First-principles data

DFT-r2SCAN run on Cd2Zn5S6Te in R3m, #160, neutral vacancy on the sulfur sublattice (site 5 of 6), supercell of 42 atoms finished: mean outward relaxation of the nearest neighbours around the defect = -0.170 Å, largest displacement magnitude among host-lattice atoms = 0.919 Å
DFT-r2SCAN run on SrAg2Te2 in I4/mmm, neutral Te vacancy, 25-atom cell finished: mean outward relaxation of the nearest neighbours around the defect = -0.312 Å, largest displacement magnitude among host-lattice atoms = 0.805 Å
DFT-r2SCAN run on Ca2Pd3Zn in R-3m, #166, neutral palladium antisite on the zinc site, supercell of 24 atoms finished: mean outward relaxation of the nearest neighbours around the defect = 0.075 Å, largest displacement magnitude among host-lattice atoms = 0.099 Å
DFT-r2SCAN run on ordered Mg0.5Cd0.5Se in P3m1, #156, neutral vacancy on the cadmium sublattice (site 1 of 3), supercell of 48 atoms finished: mean outward relaxation of the nearest neighbours around the defect = -0.162 Å, largest displacement magnitude among host-lattice atoms = 0.285 Å